crystal	system	theory	remark	result
a-TiO$_2$ slab with 4.1 surface OH per nm²	reaction Ti(NMe2)4 → Ti(NMe2)3* + NMe2* (Ti(NMe2)4 = tetrakis(dimethylamido)titanium), 1.46 nm² cell	r²SCAN+rVV10	one patch of a glass that a learned potential made	d$_{TS}$(Ti–O) of the bond formed in the reaction 2.19 angstrom; d$_{TS}$(N–Ti) of the bond formed in the reaction 1.98 angstrom; d$_{TS}$(Ti–N) of the bond cleaved in the reaction 2.77 angstrom; lower bound on the saddle-point imaginary frequency 32 cm⁻¹
β-Si3N4(0001) with 6.0 NH2 and 6.0 NH per nm²	etch step (*N)2TiF2 + H2O(g) → (*N)TiF2(OH) + *NH (H2O breaking the Ti-N back bond; once the site has reacted with 1 HF; Ti in place of the reacting Si atom; the site also has a dative bond to *NH2), 1.50 nm² cell	r²SCAN+rVV10	-	Ti-O distance at the transition state (a bond that the reaction forms) 2.21 Å; N-H distance at the transition state (a bond that the reaction forms) 1.29 Å; scissile O–H bond length in the transition structure 1.22 angstrom; scissile Ti–N bond length in the transition structure 2.26 angstrom; lower-bound value of the transition structure's imaginary frequency 863 cm⁻¹